DFT results

1. Ag diffusion along the Σ11 (113)[1-10] symmetric tilt grain boundary in fcc Ir: RPBE (remark: the same calculation in r2SCAN missed its lab check) migration energy of the Ag–vacancy pair on Ir sites along [1-10] 1.66 eV, migration energy of the Ag–vacancy pair on Ir sites along [33-2] 2.57 eV